- BaSn7S8 (R3), (01-12) surface: r2SCAN+rVV10 surface energy per unit area 0.4 J m⁻²
- (C₂H₆)(CH₄)(HCl)₂(PCl₂F) (P1̄, no. 2), (201) face: r2SCAN+rVV10 (remark: perhaps lowered by a distortion) surface energy per unit area 0.1 J m⁻²
- AlNbHf₂ (Cmcm, no. 63), (041) face: DFT (r2SCAN) surface energy per unit area 2.1 J m⁻²
- YB₂C₂ (Pbam, no. 55), (011) face: DFT (r2SCAN) surface energy per unit area 2.2 J m⁻²
- Ga₂Be₃Fe₆Si₅ (P4/mmm, no. 123), (001) face: DFT (PBEsol) surface energy per unit area 1.5 J m⁻²
- VGa₃O₇ (R3m, no. 160), (112̄0) face: DFT (r2SCAN) surface energy per unit area 1.6 J m⁻²
- nitrosonium tetrafluoroborate ((NO)(BF₄)) (P2₁2₁2₁, no. 19), (211) face: r2SCAN+D3 surface energy per unit area 0.2 J m⁻²
- double perovskite InCs₂SbCl₆, (211) face: r2SCAN+rVV10 surface energy per unit area 0.2 J m⁻²
- ZnNiSc (Cmcm, no. 63), (041) face, without spin polarization: DFT (r2SCAN) surface energy per unit area 1.6 J m⁻²
- YNi4In3O14 (R-3m), (0001) surface, no spin: r2SCAN+U (remark: may be polar) surface energy per unit area 1.5 J m⁻²
- Be₆Co₂B (P6̄2m, no. 189), (213̄0) face: DFT (r2SCAN) surface energy per unit area 1.9 J m⁻²
- Ga₂OF₄ (Cc, no. 9), (111) face: DFT (PBEsol) surface energy per unit area 0.7 J m⁻²
- AlNi₈Ge₃ (Pm, no. 6), (013) face, without spin polarization: DFT (r2SCAN) surface energy per unit area 1.7 J m⁻²
- Mn3Co2Ni (P-3m1), (10-13) surface: DFT (r2SCAN) surface energy per unit area 2.5 J m⁻²
- sulfur (S) (R3̄, no. 148), (43̄1̄1) face: r2SCAN+rVV10 surface energy per unit area 0.2 J m⁻²
- NbNOF₆ (I2₁3, no. 199), (100) face: r2SCAN+rVV10 surface energy per unit area 0.2 J m⁻²
- BiBa₂F₂ (I4/mmm, no. 139), (102) face: r2SCAN+rVV10 surface energy per unit area 0.6 J m⁻²
- Zn₂AuMg (F4̄3m, no. 216), (331) face: DFT (r2SCAN) surface energy per unit area 0.8 J m⁻²
- Cd₃Ag (I4/mmm, no. 139), (110) face: DFT (r2SCAN) surface energy per unit area 0.6 J m⁻²
- Re₄AsS₈Br₂ (P1̄, no. 2), (001) face: r2SCAN+rVV10 surface energy per unit area 0.2 J m⁻²
- AlBeAsTe (P6₃mc, no. 186), (112̄0) face: DFT (r2SCAN) surface energy per unit area 0.6 J m⁻²
- In₂ZnGeN₄ (I4̄2m, no. 121), (102) face: r2SCAN+rVV10 surface energy per unit area 1.9 J m⁻²
- In₂TlS₄ (Fd3̄m, no. 227), (110) face: DFT (r2SCAN) surface energy per unit area 0.3 J m⁻²
- BiLa₃O₇ (Cmcm, no. 63), (101) face: DFT (r2SCAN) surface energy per unit area 0.8 J m⁻²